Simulation summary

We ran DFT (PBEsol) on SrMg$_{2}$As$_{2}$ [P$\bar{3}$m1] and found that its volume is 25 Å³ per atom.